Q: What does r2SCAN+SOC give for intermetallic SrY2Al9 in R-3m?
A: The N(E) within ~0.4 eV of EF is 0.416 states/eV per atom.

Task: estimate the HSE06 result for a bromine-for-germanium substitution (Br_Ge) (4-fold site) in aluminum germanide (Al6Ge5) in R-3c (substituted fraction x = 1/20).
Answer: substitution energy E_sub 1.62 eV